formula & symmetry & theory & result \\
\hline
Ta3Al2 & P4/mbm & r2SCAN & magnetic moment 0.00 μB/atom \\
Na$_2$MnIn & F-43m & r²SCANh & calculated band gap 0.00 eV \\
Li$_6$CoOF$_6$ & I4/mmm & r²SCAN+U & volume 8.4 Å³/atom \\
CaAgBr3 & R-3 & optB86b-vdW & formation energy -1.36 eV/atom \\